DFT results

Calculations on a Cl atom (bonded to Zr, and to Al of the surface; Cl-Zr 2.58 Å, Cl-surface Al 2.29 Å) of intact adsorbed ZrCl4 on bare α-Al2O3(0001) (coverage 0.73 per nm²) with r²SCAN+rVV10 yield a height above the topmost non-hydrogen atom of the adsorbate-free surface of 2.6 Å.